First-principles data

Q: What does SCAN give for ZnAgLiGeTe$_4$ (I$\bar{4}$) (remark: doubtful: it includes the strain energy of another functional's geometry)?
A: The energy of formation is -0.34 eV per atom.